Computed values

Q: What does vdW-DF-cx give for MnIr<sub>8</sub> in I4/mmm?
A: The density of states within about 0.2 eV of the Fermi level is 0.901 states/eV per atom, the spin polarisation near the Fermi level is 1.54 % and the largest spin moment on one atom is 2.352 μB.

Q: What does r2SCAN meta-GGA give for Ga<sub>2</sub>Al<sub>3</sub>PAs<sub>4</sub> in Imm2?
A: The calculated smallest direct gap is 1.673 eV.

Task: estimate the HSE06 hybrid DFT result for Zr<sub>8</sub>Mo in I4/mmm.
Answer: density of states within about 0.2 eV of the Fermi level 1.245 states/eV per atom

Q: What does vdW-DF2 give for ZrNb2Si2C5 in P3m1?
A: The density of states within about 0.2 eV of the Fermi level is 0.389 states/eV per atom.

Q: What does r2SCAN+D3(BJ) give for C<sub>6</sub>H<sub>6</sub>AlIO<sub>2</sub> in P-1?
A: The volume is 12 Å³ per atom.

Task: estimate the PET-OMat-S (machine-learned potential) result for Ta4Pd4AgAu3 in C2.
Answer: lowest optical phonon at the zone centre (negative if imaginary) 82.28 cm⁻¹

Q: What does rev-vdW-DF2 give for In<sub>2</sub>Al<sub>2</sub>STe<sub>3</sub> in P3m1 (+2% biaxial strain in (0001), no Poisson relaxation) (remark: doubtful: the gap is so narrow that the bands may be inverted)?
A: The mean electron mass is 0.12 electron masses.

Task: estimate the PBE0-1/3+SOC result for Cd<sub>2</sub>Hg<sub>2</sub>STe<sub>3</sub> in P3m1 ((0001) plane strained biaxially by +1%).
Answer: calculated smallest direct gap 1.086 eV, energy relative to the unstrained cell 1.590 meV/atom and mean in-plane stress, positive in tension 0.806 GPa

Task: estimate the DFT (PBEsol) result for V3Ir3Ge2Si in P-62m (on the lattice of Nb3Ir3Ge2Si).
Answer: calculated band gap 0.0 eV

Measurements on unstrained AgGaS2 (I-42d) find a band gap of 2.62 eV (298 K).
Q: What does HISS give for AgGaS2 in P3m1 (+3% uniaxial strain along [11-20])?
A: The calculated smallest direct gap is 2.175 eV and the hole mass (harmonic mean over directions) is 0.571 m_e.

Task: estimate the M08-HX result for Cs<sub>3</sub>RbRhO<sub>4</sub> in Cm.
Answer: net moment 0.3 μB per atom

Task: estimate the MACE-MPA-0 (machine-learned potential) result for Ir<sub>2</sub>Ni in P-3m1 ((11-20) plane strained biaxially by +0.75%).
Answer: volume 14 Å³ per atom

Task: estimate the rVV10 result for C<sub>4</sub>H<sub>5</sub>BrClN<sub>3</sub> in P-1 (at p = 1 GPa) (remark: doubtful).
Answer: hole mass (harmonic mean over directions) 1.469 m_e

Q: What does DFT (PBEsol) give for Ba<sub>3</sub>CaCo<sub>2</sub>O<sub>8</sub> in P-3m1 (remark: not the ground state)?
A: The net moment is 0.7 μB per atom.

Q: What does PBEsol+DMFT give for FeIrPdGa in F-43m?
A: The largest lasting moment of a d shell in the paramagnet is 2.827 μB and the largest instantaneous moment of a d shell is 2.967 μB.

Q: What does AM05 give for Pb<sub>4</sub>S<sub>2</sub>SeTe in R3m (remark: doubtful: it includes the strain energy of another functional's geometry)?
A: The energy of formation is -0.6 eV per atom.